Computed values

Q: What does PBEsol on HSE06 geometries give for an O vacancy with added F (charge +1; 1.8 Å into the amorphous Al2O3 from the interface; nearest its centre are F at 0.0 Å, Al at 1.8 Å and Al at 1.9 Å) in a stack of amorphous Al2O3 on an amorphous In3GaZn2O8 substrate (remark: atoms' shifts narrowly missed their lab check; one small model of the interface; includes a wider rearrangement of the stack)?
A: The initial-state Zn 2p binding energy shift due to the defect, for a single atom 3.4 Å from the defect centre is 0.05 eV, the initial-state Al 2p binding energy shift due to the defect, for a single atom 3.4 Å from the defect centre is 0.09 eV, the initial-state O 1s binding energy shift due to the defect, for a single atom 3.5 Å from the defect centre is 0.31 eV and the initial-state O 1s binding energy shift due to the defect, for a single atom 3.6 Å from the defect centre is 0.02 eV.

Q: What does RPBE ΔSCF on r2SCAN+rVV10 geometries give for a surface Cu atom (bonded to 8 Cu, and to Si of the adsorbate; level with the adsorbate-free surface's top heavy atom; one of 2 alike) beside reacted Si2H6 (split into 2 × SiH3 (on Cu)) on uncovered (100) face of copper (adsorbed at a surface density of 0.99 × 10¹⁴ per cm²) (remark: its lab check passed, but had no case like this; other products may be lower)?
A: The Cu 2p3/2 binding energy (referenced to the Fermi level, calibrated to one measured line) is 932.80 eV and the Cu 2p3/2 chemical shift referenced to the substrate's own Cu 2p3/2 line is -0.01 eV.

Q: What does HSE06 give for the vacancy–oxygen complex (Va(B)–O(N)) in c-BN (charge +1, spin 3/2, about C3v symmetry, nucleus: N with 3 B at 1.53 Å, with the most spin, mean of 3 alike) (remark: a state with opposed spins is lower; not HSE06's ground state)?
A: The ¹⁴N HFC principal value Aii (lowest in magnitude) is 0.68 MHz, the nitrogen-14 hyperfine interaction tensor eigenvalue with the middle absolute value is 0.72 MHz, the largest-magnitude principal value of the ¹⁴N hyperfine tensor is 39.9 MHz and the core-polarization correction to the ¹⁴N Fermi-contact hyperfine coupling is -13.1 MHz.

Q: What does finite-field PBEsol give for those unreacted O-H bonds that were held in place (5 per cell) around the step O-H* + InMe3 → O-InMe2* + CH4 on hydroxylated (101) face of α-cristobalite SiO2 with 4.9 OH nm⁻² present as single silanols (computational cell 1.6 nm² in area) (remark: not checked against measurements; the product may have lower forms; each bond is taken as a local mode)?
A: The ΣI_IR of their stretches (after the step, E ∥ surface normal) is 27 km/mol.

Q: What does DD-PBE0 on HSE06 geometries give for the vacancy–hafnium complex (Va(O)–Hf(Al)) in alpha-Al2O3 (q = -1, S = 1, approximate C1 symmetry) (remark: the ground state is unsure)?
A: The total net spin on aluminum atoms is 0.52 electrons, the total net spin on hafnium atoms is 0.98 electrons and the total net spin on oxygen atoms is 0.50 electrons.

Task: estimate the r2SCAN result for Sc on Mg's site in MgZn3Se4 (space group P-43m) (an ordered alloy).
Answer: no. of unpaired electrons for defect charge +1 0.0 and no. of unpaired electrons for defect charge 0 1

Task: estimate the collision-limit rate theory on PW6B95-D3(BJ)//ωB97X-D3(BJ) result for gas-phase ligand exchange between ScHBr2 and AlH3 to form ScH2Br and AlH2Br (remark: not checked against measurements; no saddle was found, and the real rate may be far lower; the pair may be trapped as a complex).
Answer: log10 of the upper-bound bimolecular rate constant in cm³/(molecule·s) at 100 °C (high-pressure limit) -18.4, log10 of the upper-bound bimolecular rate constant in cm³/(molecule·s) at 200 °C (high-pressure limit) -16.2, log10 of the upper-bound bimolecular rate constant in cm³/(molecule·s) at 300 °C (high-pressure limit) -14.8 and log10 of the upper-bound bimolecular rate constant in cm³/(molecule·s) at 400 °C (high-pressure limit) -13.8

Q: What does HSE06 give for the tungsten–silicon complex (W(Hf)–Si(Hf)) in ordered Hf0.5Zr0.5O2 (space group Pc) (polar orthorhombic phase, Hf and Zr in alternate (001) planes, charge 0, spin 1, about C1 symmetry, nucleus: Hf with 7 O at 2.03 to 2.30 Å, 3.74 Å from the atom with the most spin)?
A: The spin density integrated over the atom's Voronoi cell is 0.011 electrons and the integrated d spin density inside the atomic PAW sphere is 0.011 electrons.

Task: estimate the PBE0-D3(BJ)//ωB97X-D3(BJ) result for the gas-phase ligand exchange SiBr2(CH3)2 + Al(CH3)3 → SiBr(CH3)3 + Al(CH3)2Br (remark: not checked against measurements).
Answer: enthalpic barrier at 298 K from infinitely separated reactants along the singlet reaction path 75.8 kJ mol⁻¹

Q: What does PBEsol on r2SCAN geometries give for an extra Ru atom in porous organosilicate glass (SiCOH) with two methyl groups to three Si (charge +1, mean over cells) (remark: not checked against measurements; the glass is a bond-switching model)?
A: The Em (10 Å, from lowest-energy site) is 0.80 eV.

Task: estimate the rev-vdW-DF2 result for the dissociation of Ta(CH3)3Cl2* into Ta(CH2)(CH3)2Cl2* and H* on the Al-terminated Al3Ta(110) surface precovered with 17.2 Al atoms/nm² (slab area 1.4 × 10⁻¹⁴ cm² per cell) (remark: the barrier may be too high, as the path starts above the reactants' lowest state; a lower path, on which other bonds change too, may exist).
Answer: dTS(C-H), breaking bond 1.62 Å, magnitude of the imaginary vibrational wavenumber at the saddle point, slab kept rigid 1040 cm-1, net charge on the adsorbate at the saddle point (Bader partitioning) -1.54 e and E_ZPE(TS) − E_ZPE(IS) -0.18 eV

Task: estimate the LDA result for h-BN-like Zn0.67Mg0.33O with 4.17% Ca substitution on the cation sublattice, layers constrained to be planar (fully relaxed Zn30Mg16Ca2O48 supercell, one special quasi-random structure) (remark: not checked against measurements).
Answer: cell length a 3.427 Å and unit-cell dimension along the c axis 4.314 Å

Q: What does HSE06 ΔSCF give for an O atom (bonded to 1 P at 1.64 Å and 1 Si at 1.64 Å with an angle of 152°; bonded to the added P; 0.7 Å into the Si from the interface) at a Si dangling bond (backed by two Si and one O) with P in place of the Si (charge 0; 1.1 Å into the Si from the interface) in a stack of (001)Si/SiO2 structure (remark: atoms' shifts narrowly missed their lab check; one small model of the interface)?
A: The ΔEB(O 1s) relative to the same atom in the defect-free system is 0.18 eV.

Task: estimate the B3LYP-D4/C-PCM result for the hydrolysis TS of the Ti-O bond in the TiO2 cluster model Ti(OH)F2-OTi(OH)3, solvated in water (3 further explicit waters, in pure water, hydrolysis; at this point: Ti-O breaks).
Answer: Ti(central)–O(leaving) bond length 3.105 Å and imag. freq. (abs. value) 92 cm-1

Q: What does DD-RSH-CAM give for gold at an interstitial site (Au(i)) in cubic Sc2O3 (remark: a lower state may be missing; spin-orbit coupling matters here, and is left out; less sure for a partly filled d or f shell; an unsure finite-size correction; a charge may not be stable; the carriers may be the host's own; the host's gap may be too wide; this method missed its lab check)?
A: The (5+/4+) level relative to the valence band maximum is 1.11 eV and the (5+/4+) level's depth below the conduction band minimum is 6.16 eV.

Task: estimate the rev-vdW-DF2 result for CHCHCHCHCHCH on Pt(111).
Answer: d_min(C–Pt), adsorbate C to surface Pt 2.05 Å and r_max(C–C), adsorbate-internal bonds 1.47 Å